DFT results

Crystal	Case	Functional	Remark	Result
vacancy of Sn beside an adatom of H in free-standing monolayer 1T-SnS2	-	r2SCAN+rVV10	such values missed their lab check	double acceptor level (1-/2-) above Ev 2.65 eV; double acceptor level (1-/2-) below Ec -0.70 eV; defect level ε(-1/-2) with respect to the vacuum level -4.46 eV
monoclinic HfO2	O vacancy paired with W replacing Hf, O sublattice position coordinated by 4 Hf atoms, mean separation 2.20 Å, total spin magnetization 1 μB (charge state +1), 2 μB (charge state 0)	DD-r2SCAN	-	donor level (1+/0) above Ev 4.09 eV; donor level (1+/0) below Ec 2.49 eV